First-principles data

Task: estimate the r²SCAN with HSE06 band edges result for Al vacancy in BaSr2AlO4F (I4/mcm).
Answer: number of unpaired electrons in the -3 charge state 0.00

Task: estimate the r²SCAN+rVV10 with HSE06 band edges result for a lithium substitutional on zinc (LiZn) in ZnIn2Se2S2 (P1) (remark: further charges may be stable).
Answer: number of unpaired electrons in the 0 charge state 1 and number of unpaired electrons in the -1 charge state 0.00